Computed values

compound, space group, functional, ΔHf [eV atom⁻¹]
BaIr2Al2, P4/nmm, GGA-PBE, -0.59
vacancy-ordered double perovskite Cs2PdBr6, Fm-3m, vdW-DF-cx, -1.07